Simulation summary

| Crystal | Symmetry | Method | Principal component of the electric field gradient at the tantalum nucleus [10²¹ V/m²] | EFG asymmetry parameter η at Ta | max. ν_NQR(¹⁸¹Ta) [MHz] | ¹⁸¹Ta quadrupole coupling constant [MHz] |
|---|---|---|---|---|---|---|
| Ta2Si (ditantalum silicide) | I4/mcm, No. 140 | r²SCAN+rVV10 | 10.69 | 0.07 | 175.46 | 819.26 |